Computed values

We ran DFT (r2SCAN) on CaNi3Si2 (P6/mmm) (-2% isotropic strain within the (10-10) plane) and found that its volume is 14 Å³ per atom.
When AlCuTi (Imma) is calculated with DFT-LDA (remark: doubtful: it includes the strain energy of another functional's geometry), the energy of formation is -0.3 eV per atom.
We ran rev-vdW-DF2 on SrAg2SeTe (P3m1) and found that its shear modulus (Hill average) is 9.93 GPa, its Young's modulus (Hill average) is 27.78 GPa, its elastic constant C11 is 70.10 GPa, its elastic constant C12 is 35.32 GPa and its elastic constant C13 is 33.55 GPa.
When Al3Co2Fe (I4/mmm) (I4/mmm-type order, 67% pairs of dissimilar atoms) is calculated with DFT (r2SCAN), the density of states within about 0.4 eV of the Fermi level is 0.522 states/eV per atom, the shear modulus (Hill average) is 143.8 GPa, the Young's modulus (Hill average) is 347.6 GPa, the highest zone-centre vibration of the computed cell is 411.2 cm⁻¹, the energy relative to the P4/mmm order is -10.61 meV/atom and the Poisson's ratio (Hill average) is 0.208.
We ran MACE-MPA-0+D3(BJ) (machine-learned potential) on Bi4MgO8Sr (Cm) and found that its lowest optical phonon at the zone centre (negative if imaginary) is -26.79 cm⁻¹.
When GeO3Ti (Amm2) is calculated with hybrid DFT (HSE06), the theoretical smallest direct gap is 3.391 eV.
When Mo3Ti4 (Cm) (under 5 GPa pressure) is calculated with r2SCAN+D3(BJ), the density of states within about 0.2 eV of the Fermi level is 1.066 states/eV per atom.
We ran DFT (r2SCAN) on BiInO8V2 (I-4) and found that its hole mass (harmonic mean over directions) is 3.601 m_e.
When 1T-VS2 (P-3m1) is calculated with DFT-LDA, the density of states within about 0.2 eV of the Fermi level is 0.669 states/eV per atom and the mean Fermi velocity is 3.529 10⁵ m/s.
When AuCuHgSnTe4 (I-4) is calculated with DFT (r2SCAN), the density is 7.138 g/cm³, the mean distance to the nearest neighbour is 2.657 Å, the lattice constant a is 6.367 Å, the lattice constant c is 12.51 Å and the mean distance from the Au site to its 4 nearest neighbours is 2.734 Å.
When Ba2BrC2 (C2/c) (keeping the Ba2C2I lattice) is calculated with DFT (r2SCAN), the mean distance to the nearest neighbour is 2.335 Å and the mean distance from the Br site to its 6 nearest neighbours is 3.607 Å.
When Ag3F7Ti (Cm) is calculated with DFT (PBEsol), the theoretical band gap is 1.2 eV.
When B5AlN4P2 (R3) (-0.5% biaxial strain in the (0001) plane) is calculated with TASK, the mean electron mass is 0.61 electron masses.
When SrHOF (P63mc) (+4.5% shear strain between [1-100] and [11-20]) is calculated with DFT (r2SCAN), the energy relative to the unstrained cell is 1.696 meV/atom and the shear stress is 0.903 GPa.
We ran MACE-MPA-0 (machine-learned potential) on CoIrMgZr (P42/mmc) and found that its volume is 16 Å³ per atom.
When CoHf6Ir (I4/mmm) is calculated with DFT (r2SCAN), the volume is 19 Å³ per atom.
When Pt3Cu7 (Cm) is calculated with hybrid DFT (HSE06) (remark: doubtful: it includes the strain energy of another functional's geometry), the energy of formation is -0.1 eV per atom.
We ran DFT (r2SCAN) on kagome iron germanide (ε_[0001] = -1.5%, uniaxial) and found that its mean transverse strain is 0.230 %.
When Ir5Zn3 (Cmmm) is calculated with MACE-MPA-0 (machine-learned potential), the energy of formation is 0.0 eV per atom.
When Lu4ZrAg5 (P4/mmm) is calculated with PET-OMat-S (machine-learned potential), the shear modulus (Hill average) is 26.51 GPa, the Young's modulus (Hill average) is 71.18 GPa, the elastic constant C11 is 96.52 GPa, the elastic constant C12 is 64.40 GPa, the elastic constant C13 is 64.72 GPa and the elastic constant C33 is 97.92 GPa.
We ran r2SCAN+D3(BJ) on 2H-niobium diselenide (ε = +2% along [11-20], all other strain components zero) and found that its mean distance to the nearest neighbour is 2.599 Å, its shortest distance from Se to its first shell of neighbours is 2.599 Å and its longest distance from Se to its first shell of neighbours is 2.611 Å.
We ran DFT (PBEsol) on ordered Si0.5Ge0.375Sn0.125 (Pmm2) (biaxially strained by +4.5% in the (010) plane, cell otherwise fixed) and found that its lowest optical phonon at the zone centre (negative if imaginary) is 73.10 cm⁻¹.
When CoPd2PtSi5 (P3m1) is calculated with hybrid DFT (HSE06), the theoretical band gap is 0.0 eV.
We ran r2SCAN+D3(BJ) on C4H4Br2 (P-1) and found that its energy of formation is 0.0 eV per atom.